(010)-oriented Cs2Li3At5 surface [C2/m, No. 12], 9.6 Å film
functional: r²SCAN
electron affinity: 1.99 eV

Pb5S4Te [Immm], (100) surface, 8.5 Å film
functional: vdW-DF3-opt1
electron affinity: 3.72 eV